First-principles data

An ultrathin sheet of vanadium diselenide (VSe2) (under an in-plane biaxial strain of -1%) was studied in DFT-HSE06, where its largest spin moment on one atom equals 1.289 μB.
NbMnPb (space group P-62m, no. 189) was studied in DFT-PBEsol, where its density of states within about 0.2 eV of the Fermi level equals 0.804 states/eV per atom, its spin polarisation near the Fermi level equals -15.91 % and its largest spin moment on one atom equals 3.037 μB.
SnGe3Si2N8 (space group Pm) was studied in DFT-PBEsol, where its lattice constant a equals 7.970 Å, its lattice constant b equals 3.072 Å, its lattice constant c equals 8.073 Å, its density equals 4.868 g/cm³, its mean distance to the nearest neighbour equals 1.799 Å and its β of the conventional cell equals 119.4 °.
Within PET-OMat-S (machine-learned potential), In2AlP3 (space group I-4m2) (remark: without LO-TO splitting) is found to have a top optical phonon of 399 cm-1.